Calculated properties

[OFR2] Ba1 Pd1 Zn2 (R-3m, No. 166), +2.4% biaxial strain in the (0001) plane: calculated energy band gap = 0.00 eV
[r2SCAN] RbAgH2Cl4 (I222): volume = 23.9 A^3/atom